Simulation summary

HSE gives LiAuO2 (space group Immm) a computed least direct gap of 3.48 eV.
GGA-PBE gives LuIr3Ge2 (space group P6/mmm) an energy of formation of -0.5 eV/atom.
r2SCAN+rVV10 predicts that TlCu(CO₃)(OH) (space group P6₃/m) has a volume of 13 Å³/atom.
r²SCAN predicts that NaPr₂OsO₆ (space group P2₁/c) (remark: 4f moments left out) has a largest atomic moment of 1.37 μB, a magnetisation of 0.00 T and a lead of parallel spins over the best other order of -13 meV per magnetic atom.
r²SCAN gives Er2Co3Al9 (space group Cmcm) a volume of 15 Å³/atom.
HSE gives CsScI3 (space group P63/mmc) a density of 4.39 g/cm³.
r²SCAN gives BiO₂ (dibismuth tetroxide) (space group Pna2₁) an energy of formation of -1.1 eV/atom.
G0W0@r2SCAN predicts that Lu₂MgB₄O₁₀ (space group P2₁/c) has a least direct gap by G0W0 from r2SCAN of 8.29 eV and an excess of the least direct gap over the band gap by G0W0 from r2SCAN of 0.00 eV.